Computed values

compound  method  remark  mean Born charge (O) [e]  mean Born charge (Si) [e]  mean Born charge (Ta) [e]  mean Born charge (Ti) [e]
amorphous 61.3Ta2O5·22.6TiO2·16.1SiO2  r2SCAN+rVV10  a learned potential made the glass  -2.46  4.06  6.25  4.91